Calculated properties

magnesium silicon nitride (MgSiN2) in P3m1, S replacing N (3-fold site), 1/18 substitution by PBEsol -> calculated max. energy gap near EF 1.270 eV, calculated energy gap between occupied and unoccupied states 0.000 eV [experimental value: undoped MgSiN2 (Pna21): band gap 5.6 eV (X-ray emission and absorption)]
YTaMoW3 in R3m by PBEsol -> formation energy per atom 0.1 eV atom⁻¹
(101) MoNi surface in P4/nmm, d_slab = 10.9 Å by r²SCAN -> density of states within about 0.2 eV of the Fermi energy 1.150 states/eV per atom
CdSnAs2 in R-3m, (11-20) surface, 4.0 Å film by PET-OMAD-S (machine-learned potential) -> surface energy per unit area 0.4 J/m^2
SnSi2Ge3 in Pmn21 by GFN1-xTB (tight binding) -> cell volume per atom 25 Å³/atom
SnGeSeTe in Pm, sheet, 1 layer by HSE06@PBE -> calculated smallest valence-to-conduction band gap at the same k-point 1.154 eV
(0001) NbMo2 surface in P-3m1, d_slab = 8.4 Å by PBE -> average nearest-neighbour interatomic distance 2.612 Å, slab thickness between the outermost nuclei 6.875 Å, minimum distance between any two atoms 2.466 Å
PbBrI in P3m1, two-dimensional structure, thickness of 2 layers by WC (remark: doubtful) -> E_vac − E_CBM 4.1 eV